{"formula": "Sn3Ge2S10", "sg": "P-3m1", "case": "-2.4% biaxial strain in the (0001) plane", "xc": "rev-vdW-DF2", "volume [Å³ per atom]": 21}
{"formula": "C3Lu2N6", "sg": "R32", "case": "+2.25% biaxial strain in the (10-10) plane", "xc": "HSE06+BSE", "remark": "doubtful", "binding energy E_b of the lowest-energy direct exciton [eV]": 0.850, "E_X (lowest bright state) [eV]": 4.004, "n_BSE(589 nm)": 2.119}
{"formula": "IrRu3", "sg": "Pmm2", "xc": "DFT-PBEsol", "formation energy [eV/atom]": 0.0}
{"formula": "AgCl2Li", "sg": "P-4m2", "xc": "DFT-PBEsol", "bulk modulus [GPa]": 30}
{"formula": "rhombohedral FeLaO3", "case": "-1% uniaxial strain along [0001]", "measured": "unstrained FeLaO3 (orthorhombic perovskite, Pnma): saturation moment per atom 0.0088 μB (single crystal, in a saturating field, weak ferromagnetic moment of canted antiferromagnet, bulk)", "xc": "HSE12", "net magnetic moment μ [μB per atom]": 1.0}
{"formula": "NNbV", "sg": "P4/nmm", "xc": "HSE12+SOC", "volume [Å³ per atom]": 11}
{"formula": "SbYZn6", "sg": "P4/mmm", "xc": "DFT (r2SCAN)", "volume [Å³ per atom]": 19}
{"formula": "LaIr", "sg": "R-3m", "case": "on the lattice of LaCo", "xc": "hybrid DFT (HSE06)", "softest optical mode frequency at q = 0 (negative if unstable) [cm^-1]": 61.64}